Simulation summary

Rb2MgBe2Se4 [#12] was studied in r2SCAN, where its me* (DOS) equals 0.60 m_e, its Nc at room temperature equals 1.2e+19 cm⁻³, its energy separation to the next conduction band equals 0.20 eV, its mh* equals 0.91 m_e, its hole density-of-states effective mass equals 4.2 m_e and its valence-band effective DOS at room temperature equals 2.1e+20 cm⁻³.

Within r2SCAN+rVV10, C9H13N5S2 [#2] is found to have a me* (DOS) of 7.3 m_e, a Nc at room temperature of 5e+20 cm⁻³, an energy separation to the next conduction band of 0.01 eV, a mh* of 5.6 m_e, a hole density-of-states effective mass of 5.4 m_e and a valence-band effective DOS at room temperature of 3.2e+20 cm⁻³.

Cs3IrH6 [#225] was studied in r2SCAN, where its me* (DOS) equals 1.2 m_e, its Nc at room temperature equals 3.1e+19 cm⁻³, its energy separation to the next conduction band equals 0.00 eV, its mh* equals 25 m_e, its hole density-of-states effective mass equals 30 m_e and its valence-band effective DOS at room temperature equals 4.1e+21 cm⁻³.

Within r2SCAN+rVV10, LiSrIBr2 [P21/m] is found to have a me* (DOS) of 0.49 m_e, a Nc at room temperature of 8.6e+18 cm⁻³, an energy separation to the next conduction band of 0.18 eV, a mh* of 8.9 m_e, a hole density-of-states effective mass of 13 m_e and a valence-band effective DOS at room temperature of 1.2e+21 cm⁻³.

Within r2SCAN+rVV10, TlBaPS4 [P21/m] is found to have a me* (DOS) of 0.63 m_e, a Nc at room temperature of 1.3e+19 cm⁻³, an energy separation to the next conduction band of 0.79 eV, a mh* of 1.1 m_e, a hole density-of-states effective mass of 2.6 m_e and a valence-band effective DOS at room temperature of 1e+20 cm⁻³.

Within r2SCAN+U, K3Ra2UO6 [C2/m] is found to have a me* (DOS) of 1.4 m_e, a Nc at room temperature of 4.3e+19 cm⁻³, a gap to the next-higher conduction band in the same spin channel of 0.55 eV, a ΔE from CBM to opposite-spin CBM of 0.01 eV, a hole density-of-states effective mass of 19 m_e and a valence-band effective DOS at room temperature of 2e+21 cm⁻³.

Gd3Au3Bi4 [#220] was studied in r2SCAN+rVV10, where its me* (DOS) equals 0.41 m_e, its Nc at room temperature equals 6.7e+18 cm⁻³, its gap to the next-higher conduction band in the same spin channel equals 0.05 eV, its mh* equals 1.2 m_e, its hole density-of-states effective mass equals 3.6 m_e and its valence-band effective DOS at room temperature equals 1.7e+20 cm⁻³.

Within r2SCAN, BaCuO2Cl [#63] is found to have a me* (DOS) of 6.9 m_e, a Nc at room temperature of 4.6e+20 cm⁻³, an energy separation to the next conduction band of 0.00 eV, a mh* of 2.4 m_e, a hole density-of-states effective mass of 3.2 m_e and a valence-band effective DOS at room temperature of 1.4e+20 cm⁻³.

C30H37NO6 [#1] was studied in r2SCAN+rVV10, where its me* (DOS) equals 12 m_e, its Nc at room temperature equals 1e+21 cm⁻³, its energy separation to the next conduction band equals 0.05 eV, its hole density-of-states effective mass equals 23 m_e, its valence-band effective DOS at room temperature equals 2.7e+21 cm⁻³ and its energy separation between the two highest valence bands equals 0.84 eV.

Within r2SCAN+rVV10, Rb2Na2BaSb2 [#166] is found to have a me* (DOS) of 0.17 m_e, a Nc at room temperature of 1.8e+18 cm⁻³, an energy separation to the next conduction band of 1.08 eV, a mh* of 1.2 m_e, a hole density-of-states effective mass of 2.5 m_e and a valence-band effective DOS at room temperature of 9.9e+19 cm⁻³.

Li3Nd2SmTe6 [C2/m] was studied in r2SCAN+rVV10, where its me* (DOS) equals 1.0 m_e, its Nc at room temperature equals 2.6e+19 cm⁻³, its energy separation to the next conduction band equals 0.39 eV, its mh* equals 0.52 m_e, its hole density-of-states effective mass equals 0.95 m_e and its valence-band effective DOS at room temperature equals 2.3e+19 cm⁻³.

Within r2SCAN+rVV10, KNaReCl6 [#163] is found to have a me* (DOS) of 11 m_e, a Nc at room temperature of 8.9e+20 cm⁻³, a gap to the next-higher conduction band in the same spin channel of 0.00 eV, a mh* of 8.8 m_e, a hole density-of-states effective mass of 6.6 m_e and a valence-band effective DOS at room temperature of 4.3e+20 cm⁻³.

Li2Ni3(P2O7)2 [P21/c] was studied in r2SCAN+U, where its me* (DOS) equals 31 m_e, its Nc at room temperature equals 4.3e+21 cm⁻³, its gap to the next-higher conduction band in the same spin channel equals 0.00 eV, its mh* equals 20 m_e, its hole density-of-states effective mass equals 14 m_e and its valence-band effective DOS at room temperature equals 1.3e+21 cm⁻³.

NH4Zn(NH3)PO4 [#14] was studied in r2SCAN+rVV10, where its me* (DOS) equals 0.48 m_e, its Nc at room temperature equals 8.2e+18 cm⁻³, its energy separation to the next conduction band equals 0.50 eV, its mh* equals 14 m_e, its hole density-of-states effective mass equals 15 m_e and its valence-band effective DOS at room temperature equals 1.5e+21 cm⁻³.

Within r2SCAN, AgRhS2 [#160] is found to have a me* (DOS) of 1.0 m_e, a Nc at room temperature of 2.6e+19 cm⁻³, an energy separation to the next conduction band of 1.44 eV, a mh* of 1.5 m_e, a hole density-of-states effective mass of 7.4 m_e and a valence-band effective DOS at room temperature of 5.1e+20 cm⁻³.

Within r2SCAN+rVV10, CsAgB2Br8 [P-3] is found to have a me* (DOS) of 0.48 m_e, a Nc at room temperature of 8.2e+18 cm⁻³, an energy separation to the next conduction band of 0.98 eV, a mh* of 2.8 m_e, a hole density-of-states effective mass of 9.3 m_e and a valence-band effective DOS at room temperature of 7.1e+20 cm⁻³.

Within r2SCAN+U+rVV10, Tl2AgVBr6 [#2] is found to have a me* (DOS) of 8.5 m_e, a Nc at room temperature of 6.2e+20 cm⁻³, a gap to the next-higher conduction band in the same spin channel of 0.79 eV, a mh* of 5.3 m_e, a hole density-of-states effective mass of 8.1 m_e and a valence-band effective DOS at room temperature of 5.8e+20 cm⁻³.

Cs2MnSiS4 [#70] was studied in r2SCAN+rVV10, where its me* (DOS) equals 4.6 m_e, its Nc at room temperature equals 2.5e+20 cm⁻³, its gap to the next-higher conduction band in the same spin channel equals 0.00 eV, its mh* equals 17 m_e, its hole density-of-states effective mass equals 8.5 m_e and its valence-band effective DOS at room temperature equals 6.2e+20 cm⁻³.

Within r2SCAN, SbP4O12 [P21] is found to have a me* (DOS) of 6.7 m_e, a Nc at room temperature of 4.4e+20 cm⁻³, a gap to the next-higher conduction band in the same spin channel of 4.52 eV, a mh* of 5.3 m_e, a hole density-of-states effective mass of 8.1 m_e and a valence-band effective DOS at room temperature of 5.8e+20 cm⁻³.

LiPTeO5 [#2] was studied in r2SCAN, where its me* (DOS) equals 3.5 m_e, its Nc at room temperature equals 1.6e+20 cm⁻³, its energy separation to the next conduction band equals 0.36 eV, its mh* equals 1.8 m_e, its hole density-of-states effective mass equals 2.2 m_e and its valence-band effective DOS at room temperature equals 8.2e+19 cm⁻³.

Within r2SCAN+rVV10, CuInP2Se6 [#163] is found to have a me* (DOS) of 0.20 m_e, a Nc at room temperature of 2.3e+18 cm⁻³, an energy separation to the next conduction band of 0.59 eV, a mh* of 2.6 m_e, a hole density-of-states effective mass of 7.4 m_e and a valence-band effective DOS at room temperature of 5.1e+20 cm⁻³.

Within r2SCAN, Sm2O3 [C2/m] is found to have a me* (DOS) of 1.3 m_e, a Nc at room temperature of 3.6e+19 cm⁻³, an energy separation to the next conduction band of 0.69 eV, a mh* of 4.6 m_e, a hole density-of-states effective mass of 9.5 m_e and a valence-band effective DOS at room temperature of 7.3e+20 cm⁻³.

Within r2SCAN+rVV10, Tl4ThTe4 [#12] is found to have a me* (DOS) of 2.5 m_e, a Nc at room temperature of 9.8e+19 cm⁻³, an energy separation to the next conduction band of 0.07 eV, a mh* of 0.77 m_e, a hole density-of-states effective mass of 1.2 m_e and a valence-band effective DOS at room temperature of 3.3e+19 cm⁻³.

Within r2SCAN+rVV10, Tl3LaPr2Te6 [#12] is found to have a me* (DOS) of 2.0 m_e, a Nc at room temperature of 6.9e+19 cm⁻³, an energy separation to the next conduction band of 0.21 eV, a mh* of 0.25 m_e, a hole density-of-states effective mass of 0.24 m_e and a valence-band effective DOS at room temperature of 3e+18 cm⁻³.